DFT results

La1 Na1 O6 Sn1 Ti1 (#123), 2/2 superlattice | DFT (LDA) (remark: doubtful) | hole mass (harmonic mean over directions): 1.877 m_e